Simulation summary

| Formula | Case | Theory | Remark | Fermi level above the amorphous Si<sub>3</sub>N<sub>4</sub> VBM at which charge states 0 and -2 have equal formation energy [eV] |
|---|---|---|---|---|
| O interstitial defect near the interface between SiO<sub>2</sub> and the underlying Si<sub>3</sub>N<sub>4</sub> | site in a-Si<sub>3</sub>N<sub>4</sub> at 2.4 Å from interface no. 1, coordinated by 2 Si in the 0 state and by 2 Si in the -2 state | r2SCAN | one site in one model; the same calculation in HSE06 missed its lab check | 1.21 |